Calculated properties

Within GGA-PBEsol, the band of the bend of OH bonded to Hf (one mode per cell) at the reacting site before the step O-H* + AlMe3 → O-AlMe2* + CH4 on hydroxylated (-111)-oriented monoclinic HfO2 surface with 2.3 × 10¹⁴ terminal and 2.3 × 10¹⁴ bridging OH per cm² (simulation cell of 1.3 nm²) (remark: such values missed their lab check in r2SCAN+rVV10) is found to have an ω_harm of 685 cm-1.
The band of the symmetric N-H stretch of weakly hydrogen-bonded NH2 bonded to Hf and Si (one mode per cell) at the reacting site before the step N-HfCl3* + N2H4 → N-HfCl2(NHNH2)* + HCl (earlier: HfCl4 binds at N-H and loses Cl as HCl) on β-Si3N4(0001) with NH2 and NH coverages of 6.0 and 6.0 nm⁻² (simulation cell of 1.5 nm²) was studied in GGA-PBEsol (remark: such values missed their lab check in r2SCAN+rVV10), where its ω_harm equals 3331 cm-1.
The band of the Si-O stretch of OH bonded to Si (mixed with the motion of the slab's own bonds; bend of OH bonded to Si; 5 modes per cell) at the reacting site before the step Hf-O-H* + TiCl4 → Hf-O-TiCl3* + HCl (earlier: HfCl4 binds at O-H and loses Cl as HCl, then H2O replaces the grafted group's Cl with OH, releasing HCl (three times)) on (101) surface of α-cristobalite SiO2 with 4.9 Q³ silanols/nm² (simulation cell of 1.6 nm²) was studied in GGA-PBEsol (remark: such values missed their lab check in r2SCAN+rVV10), where its intensity-weighted ⟨ν̃_harm⟩ equals 932 cm-1.
The band of the bend of SiH bonded to three Si (mixed with the bend of SiH bonded to Ge and two Si; 2 modes per cell) at the reacting site before the step H* + H* → H2(g) (at the two atoms of one dimer (Si-H and Si-H)) on otherwise clean Si0.75Ge0.25(001)-2×1 (2.4 nm² cell) was studied in GGA-PBEsol, where its intensity-weighted ⟨ν̃_harm⟩ equals 590 cm-1.
The O_As–O_As pair in zincblende aluminum arsenide in F-43m, no. 216 (charge +2, C2v symmetry, local vibrational mode: the 7th highest of 10 found about its light atoms, in a phonon gap) was studied in r²SCAN (remark: its lab check passed, but had no case like this; further local modes may be missing), where its harmonic vibrational wavenumber equals 270 cm-1 and its harmonic frequency with ¹⁸O replacing ¹⁶O at both O sites of the defect equals 263 cm-1.
A vacancy of In next to interstitial H in CuAu-I ordered InGaAs2 in P-4m2 (In and Ga in alternate (001) planes (the real alloy is mostly random), charge -1, Cs symmetry, local vibrational mode: the 2nd highest of 3, a bend or wag of H across its bond to As) was studied in PBEsol at r²SCAN's lattice, where its harmonic vibrational frequency (64-site supercell, single k-point) equals 599 cm-1.
Within r²SCAN, the Al_Ga–Va_Ga pair in alpha-gallium nitride (charge -3, C1 symmetry, further mode above the host's phonon bands: the 2nd highest of 3, largest on an N with 3 Ga as neighbours) is found to have a harmonic vibrational wavenumber of 792 cm-1.
The band of the bend of OH bonded to two Zr (the 2nd highest in wavenumber of 4 such; one mode per cell) at the reacting site before the step O-H* + SiMe3(NMe2) → O-SiMe3* + HNMe2 on (001) facet of monoclinic ZrO2 hydroxylated to 7.5 bridging OH sites per nm² (simulation cell of 1.1 nm²) was studied in r²SCAN+rVV10 (remark: such values missed their lab check in r2SCAN+rVV10), where its ω_harm equals 694 cm-1 and its ν̃_harm with H replaced by ²H equals 532 cm-1.
The band of the in-plane vibration of H bonded to three Rh (the higher in wavenumber of 2 such; one mode per cell) at the reacting site before the step Br* + H* → HBr (earlier: HBr dissociates at a bond to H) on bare Rh(111) (1.0 nm² cell) was studied in rev-vdW-DF2 (remark: such values missed their lab check in r2SCAN+rVV10), where its ω_harm equals 763 cm-1.
The band of the antisymmetric Ru-B stretch of B bonded to three Ru (mixed with the antisymmetric stretch of H bonded to B and Ru; the higher in wavenumber of 2 such; one mode per cell) at the reacting site after the step BH3 → BH2* + H* on Ru(0001) (clean) (simulation cell of 1.0 nm²) was studied in rev-vdW-DF2 (remark: such values missed their lab check in r2SCAN+rVV10; the product may have lower forms), where its ω_harm equals 426 cm-1.
The band of the bend of OH bonded to Si (mixed with the Si-O stretch of OH bonded to Si; motion of the slab's own bonds; one mode per cell) on Si0.5Ge0.5(100) with OH at each dimer's Si site and H at its Ge site, arranged on alternate sides of the dimer row (simulation cell of 1.2 nm²) was studied in r²SCAN+rVV10 (remark: one random arrangement of the alloy), where its ω_harm equals 886 cm-1.
Within rev-vdW-DF2, the band of the antisymmetric C-H stretch of CH3 bonded to N (the lower in wavenumber of 2 such; 2 modes per cell) at the reacting site before the step O-H* + O-SiMe2(NMe2)* → (O)2SiMe2* + HNMe2 (earlier: SiMe2(NMe2)2 binds at O-H and loses NMe2 as HNMe2) on (0001)-oriented α-Al2O3 with a hydroxylated surface (15.3 bridging OH sites/nm²) (simulation cell of 1.4 nm²) (remark: such values missed their lab check in r2SCAN+rVV10) is found to have an intensity-weighted ⟨ν̃_harm⟩ of 2905 cm-1.
Within rev-vdW-DF2, the band of the skeletal bend at CH bonded to two C (the lower in wavenumber of 2 such; one mode per cell) at the reacting site after the step Si-H* + CoCp2 → Si-C5H5* + CoH(C5H5) on H-terminated Si(100)-(2×1) (one H per dimer atom) (simulation cell of 1.2 nm²) (remark: the product may have lower forms) is found to have an ω_harm of 559 cm-1.
Within RPBE at r²SCAN's lattice, the Ga_Sn–H_i pair in rutile tin dioxide in P42/mnm, no. 136 (charge 0, Cs symmetry, local vibrational mode: the 3rd highest of 4, a bend or wag of H across its bond to O) is found to have a harmonic vibrational wavenumber of 912 cm-1.
The Cu_Zn–N_O pair in zincite (zinc oxide) (charge -1, C3v symmetry, local vibrational mode: the highest of 2, 2-fold degenerate) was studied in PBEsol at r²SCAN's lattice (remark: its lab check passed, but had no case like this; may lie within the host's longitudinal optical band), where its harmonic vibrational wavenumber equals 598 cm-1.
Within r²SCAN, the N_O–Si_Hf pair in hafnon (hafnium silicate) (charge 0, Cs symmetry, local vibrational mode: the 3rd highest of 3, mostly of atoms other than the defect's Si and N, in a phonon gap) (remark: its lab check passed, but had no case like this; may depend on the cell's size and k-points; may lie within the host's longitudinal optical band) is found to have a harmonic vibrational wavenumber of 700 cm-1 and a harmonic LVM frequency ω with ³⁰Si instead of ²⁸Si as the defect Si atom of 699 cm-1.
Within rev-vdW-DF2, the band of the antisymmetric Mo-N stretch of NH bonded to two Mo and N (mixed with the skeletal bend at NH bonded to two Mo and N; Mo-N stretch of NH2 bonded to Mo and N; one mode per cell) at the reacting site after the step N2H4 → NHNH2* + H* (N2H4 dissociates at a bond to H) on Mo(110) (clean) (simulation cell of 1.1 nm²) (remark: such values missed their lab check in r2SCAN+rVV10; the product may have lower forms) is found to have an ω_harm of 380 cm-1.
Within RPBE at r²SCAN's lattice, the La_Hf–N_O pair in HZO in Pc, no. 7 (polar orthorhombic phase, Hf and Zr in alternate (001) planes, charge 0, at a 4-fold site of O, C1 symmetry, local vibrational mode: the only one, mainly a stretch of O-N) (remark: its lab check passed, but had no case like this; may lie within the host's longitudinal optical band) is found to have a harmonic vibrational wavenumber of 793 cm-1.
Within r²SCAN+rVV10, the band of the Al-O stretch of OH bonded to Al and In (mixed with the Al-O stretch of OH bonded to Al and Zn; one mode per cell) at the reacting site after the step O-AlCl2* + H2O → O-AlCl(OH)* + HCl (earlier: AlCl3 monomer binds at O-H and loses Cl as HCl) on a-InGaZnO4 (6.9 OH/nm²) (simulation cell of 1.2 nm²) (remark: such values missed their lab check in r2SCAN+rVV10; one small patch, and a learned potential made the glass; noisy force constants; the product may have lower forms) is found to have an ω_harm of 664 cm-1 and a ν̃_harm with H replaced by ²H of 670 cm-1.
The Si_B–H_i pair in cubic boron arsenide (charge 0, C3v symmetry, local vibrational mode: the 2nd highest of 4, a bend or wag of H across its bond to Si, 2-fold degenerate) was studied in PBEsol at r²SCAN's lattice, where its harmonic vibrational frequency (64-site supercell, single k-point) equals 1045 cm-1.
The Be_Ga–Va_As pair in zincblende gallium arsenide (charge 0, Cs symmetry, local vibrational mode: the highest of 3) was studied in RPBE at r²SCAN's lattice, where its harmonic vibrational frequency (64-site supercell, single k-point) equals 592 cm-1.
The band of the skeletal bend at C bonded to Co, Ir and O (mixed with the skeletal bend at Co bonded to six C and three Ir; skeletal bend at Ir bonded to C, Co and 9 Ir; the 2nd highest in wavenumber of 3 such; one mode per cell) at the reacting site after the step CoCp(CO)2 → Co(C5H5)(CO)* + CO* on Ir(111) (clean) (simulation cell of 1.0 nm²) was studied in GGA-PBEsol (remark: such values missed their lab check in r2SCAN+rVV10; the product may have lower forms), where its ω_harm equals 452 cm-1.
Within r²SCAN, the Al_Si–C_i pair in 4H-silicon carbide in P63mc, no. 186 (4H polytype, charge +3, Cs symmetry, local vibrational mode: the 2nd highest of 7 found about its light atoms, mostly of atoms other than the defect's C and Al) (remark: further local modes may be missing) is found to have a harmonic vibrational wavenumber of 1093 cm-1.
The band of the bend of NH bonded to three Al (the lower in wavenumber of 2 such; one mode per cell) at the reacting site after the step O-H* + HfCl4 → O-HfCl3* + HCl on AlN(10-10) fully covered with Al–OH and N–H groups (one adsorbate per top-layer Al or N) (simulation cell of 0.9 nm²) was studied in rev-vdW-DF2 (remark: the product may have lower forms), where its ω_harm equals 942 cm-1.
The band of the P-P stretch of PH2 bonded to P (one mode per cell) at the reacting site after the step PH3(g) + H* → PH2* + H2(g) (at a surface P atom; with one H on each dimer) on In0.5Ga0.5P(001)-(2×2):H (simulation cell of 1.3 nm²) was studied in rev-vdW-DF2 (remark: the product may have lower forms), where its ω_harm equals 446 cm-1.